Simulation summary

| formula | case | theory | remark | Bader charge of Ru (with the core hole, counting its charge) [e] | adsorbate's gain of Bader electrons with the core hole (which overstates the charge transfer) |
|---|---|---|---|---|---|
| Cl-terminated Si0.5Ge0.5(100)-(2×1) (one Cl per dimer atom) | Ru atom (bonded to 4 O) of intact adsorbed RuO4, θ = 0.82 nm⁻² | r2SCAN on r2SCAN+rVV10 geometries | one random arrangement of the alloy; at best metastable, as a reacted form is lower; a bond of the surface opens; less sure, as electrons probably drifted into a level that the hole pulls down | 1.47 | 0.81 |